An O atom (bonded to C and Si, and to Al of the surface) of intact adsorbed Si(OEt)4 on pristine (0001) facet of α-phase Al2O3 (0.73 nm⁻² coverage) was studied in PBEsol ΔSCF on r2SCAN+rVV10 geometries (remark: not checked against measurements), where its O 1s binding energy shift vs. O bound to C and Si in gaseous Si(OEt)4 equals 1.32 eV. Tantalum at an interstitial site (Ta_{i}) in W2N (space group I41/amd, #141) was studied in RPBE on r2SCAN geometries (remark: not checked against measurements; the host's order may not be its lowest; it pushes an atom of W off its site), where its dissolution energy of Ta, referenced to bulk Ta equals 7.09 eV. Within r2SCAN+rVV10, the etch step (*O)3Si(SH) + HF(g) + H2O(g) → (*O)2SiF(SH) + *OH + H2O(g) (HF breaking the Si-O back bond, with H2O as the proton's relay) on hydroxylated (101) face of α-cristobalite (SiO2) bearing 4.9 Q³ silanols per nm² (in-plane cell area of 1.63 nm²) is found to have a pre-reaction highest occupied energy level of the slab with respect to vacuum of -7.30 eV, a lowest unoccupied level of the slab relative to the vacuum level before reaction of -1.63 eV, an E_HOMO − E_vac of the slab (after the step, any gaseous product desorbed) of -7.39 eV and a position of the slab's lowest empty electronic level after the step and loss of any gaseous product (vacuum level set to zero) of -1.48 eV. Within LAK + Boltzmann transport with a constant mean free path, Y3Ag3Ga8 (space group Immm, #71) (crystal structure from r²SCAN, cell edges a, b, c in order of increasing length) (remark: not checked against measurements) is found to have a three-axis average of the transverse orbital MR at a field-mean free path product of 100 T nm of 4.1 %, a three-axis average of the transverse orbital MR at a field-mean free path product of 1000 T nm of 83 %, an orbital LMR at B × MFP = 100 T nm (mean of three axes) of 1.9 % and an orbital LMR at B × MFP = 1000 T nm (mean of three axes) of 29 %. one Ta adatom on free-standing monolayer 1H-MoS2 with a pore made by emptying the three S columns around one ring was studied in HSE06+rVV10 on r2SCAN+rVV10 geometries (remark: not checked against measurements; leaving the opening costs more), where its through-sheet diffusion barrier from where the atom lands equals 2.32 eV and its penetration barrier through the sheet from the most stable site equals 2.34 eV. dissociative electron capture by Re(OH)4 in the gas phase giving Re(OH)3 + OH⁻ was studied in r2SCAN-D4//ωB97X-D3(BJ) (remark: not checked against measurements), where its thermodynamic energy threshold E_thr at 0 K equals 1.82 eV. Within DFT (r2SCAN), [1-210] symmetric tilt grain boundary with (10-15) boundary plane in hcp Os (remark: not checked against measurements) is found to have a W_sep (work of separation) of 5.18 J/m^2. the [CrCl(H2O)5]2+ cation in aqueous media (spin-3/2 octahedral complex) was studied in B3LYP-D4/C-PCM with no outer waters, where its bond length d(Cr-Cl) equals 2.274 Å, its min. Cr–water bond length equals 2.004 Å and its longest Cr–OH2 bond length equals 2.041 Å. NH3* on N/Ti-terminated TiN(100) was studied in optB88-vdW//rev-vdW-DF2 (remark: the same calculation in rev-vdW-DF2 missed its lab check on binding energies), where its ΔG of adsorption at 200 °C and a pressure of 10 Pa, harmonic adsorbate model equals 0.23 eV, its ΔG of adsorption at 300 °C and a pressure of 10 Pa, harmonic adsorbate model equals 0.44 eV and its ΔG of adsorption at 400 °C and a pressure of 10 Pa, harmonic adsorbate model equals 0.65 eV. The reaction HfH* + 3 F* → HfHF3(g) at the added Hf atom (originally bonded to 6 F) on (100) surface of HfF4 with one extra HfF4 unit (cell area 1.52 nm²) was studied in HSE06-D3(BJ)//r2SCAN+rVV10 (remark: not checked against measurements), where its energy change on desorption of the etch product equals 1.77 eV. atomic Cl adsorbed on Si-terminated tetragonal MoSi2(112) was studied in rev-vdW-DF2 (remark: this method missed its lab check), where its adsorption energy (negative values indicate binding) equals -3.78 eV and its formation energy relative to HCl(g) and H2(g) equals -1.50 eV. the gas-phase electron–BClBr2 collision process yielding the BBr2⁺ fragment ion, a neutral Cl atom and 2 free electrons was studied in ωB97M-V//ωB97X-D3(BJ) (remark: not checked against measurements), where its thermodynamic energy threshold E_thr at 0 K equals 12.14 eV. Within ωB97X-D3(BJ), gaseous IrCl(PF3) (name: chloro(trifluorophosphine)iridium) is found to have a zero-point energy of 0.318 eV and a highest vibrational frequency in the harmonic approximation of 930 1/cm. gaseous OsMe2 (name: dimethylosmium) was studied in B2GP-PLYP-D3(BJ)//ωB97X-D3(BJ) (remark: not checked against measurements; spin-contaminated), where its EA_vert equals 0.70 eV. Within CCSD(T)//PBE0-D3(BJ), the gas-phase reaction TaCl4(OiPr) → TaHCl4 + Me2CO (remark: not checked against measurements) is found to have a ΔrH(298 K) of 218.2 kJ/mol. Within HSE06-D3(BJ)//r2SCAN+rVV10 with a CCSD(T) cluster correction, the etch step (*Si)2CF2 + HF(g) → (*Si)CHF2 + *SiF (HF breaking the C-Si back bond; once the site has reacted with 1 F2; C in place of the reacting Si atom) on (2×1) Si(100) with one fluorine atom chemisorbed on each atom of the surface dimers (in-plane cell area of 1.18 nm²) (remark: not checked against measurements) is found to have a ΔE_ads prior to reaction (< 0 when bound) of -0.23 eV and an energy of reaction (infinitely separated reactants to product) of -1.17 eV.